Simulation summary

Q: What does HISS give for C on O's site with added H near the interface of amorphous SiO2 on amorphous InGaZnO4 (model 2) (1.9 Å into the amorphous InGaZnO4 from interface 1) (remark: one site in one model; a metastable level in HSE06; the glass itself may hold the carrier; includes a wider rearrangement of the stack; its depth differs with its charge; the same calculation in HSE06 missed its lab check)?
A: The ε(+3/+2) − E_VBM, a-InGaZnO₄ is 3.55 eV.

Q: What does TASK give for Si substituting for Ga near the a-Al₂O₃/a-InGaZnO₄ interface (0.3 Å from interface 2 in a-InGaZnO₄, coordinated by 5 O) (remark: one site in one model; a metastable level in HSE06; the glass itself may hold the carrier; involves a charge at which the stack's own anions bond to each other; not converged with the cell's size; an unsure charge correction; the same calculation in HSE06 missed its lab check)?
A: The ε(+3/+2) − E_VBM, a-InGaZnO₄ is 0.11 eV.